Calculated properties

We ran PBEsol on Ti₃Zn₂Sn intermetallic (P4/mmm) and found that its B_0 is 118 GPa.
When barium triselenide (C2/m) is calculated with rev-vdW-DF2, the ΔE_f is -1.04 eV/atom.
We ran TPSS on AgCuFr₂S₄Ti (C222) (uniaxially strained by -1% along [010]) and found that its calculated minimum direct band gap is 2.132 eV.
When MgYAlPb₂ intermetallic (P3m1) is calculated with HSE06, the average volume per atom is 27.2 Å^3/atom.
We ran PBEsol on SrPdF6 (R-3) and found that its average volume per atom is 15.8 Å^3/atom.
We ran BEEF-vdW on CdZnGe (cadmium zinc germanide) (Cmcm) (remark: doubtful: it relaxed to a cell whose proportions differ from the given one's by over 8%) and found that its electronic density of states near the Fermi level (within about 0.2 eV) is 0.322 states/eV per atom.
When Ca2CdSO6 (R-3) is calculated with B1WC, the calculated minimum direct band gap is 4.050 eV.
We ran PBEsol on CsK₂Au₃Bi₂ intermetallic (R-3m) and found that its frequency of the highest optical mode at Γ in the computed cell is 161.2 cm^-1.
We ran PBEsol on CaScLiS₃ (calcium scandium lithium sulfide) (C2/m) and found that its polycrystalline transverse sound velocity is 3.849 km s⁻¹ and its Debye characteristic temperature from elastic data is 478.3 K.
We ran PBEsol on CdZr₂Al intermetallic (P4/mmm) (remark: without LO-TO splitting) and found that its highest-frequency Γ mode without LO–TO splitting is 315 cm^-1.
We ran LDA on CsZnSb (cesium zinc antimonide) (P6₃/mmc) and found that its calculated bandgap energy is 0.29 eV.
We ran r2SCAN on Hf₂S₃Se₃Sn (P3m1) and found that its calculated minimum direct band gap is 1.543 eV.
When Ta₂VCo₂Ru intermetallic (C2/m) is calculated with HSE06, the calculated bandgap energy is 0.00 eV.
We ran AM05 on B₄GaP₄Sb (I-4) and found that its average volume per atom is 14.4 Å^3/atom.
When Lu2ScSn3O6 (C2/m) is calculated with SevenNet-l3i5 (machine-learned potential), the B_0 is 106 GPa.
When AlAsGaSb (Pmm2) (3 GPa) is calculated with PBEsol, the calculated minimum direct band gap is 0.366 eV.